According to r2SCAN, orthorhombic ordered Cs3OCl0.5Br0.5 [Cmmm, no. 65] (with the lattice vectors of Rb6O2ClBr) has a shear modulus (VRH average) of 7.44 GPa, a Young's modulus E in the Hill approximation of 20.85 GPa, a Poisson's ratio from the Hill-averaged bulk and shear moduli of 0.402, a polycrystalline longitudinal elastic wave velocity vl of 3.040 km s⁻¹ and a polycrystalline shear wave velocity of 1.232 km s⁻¹.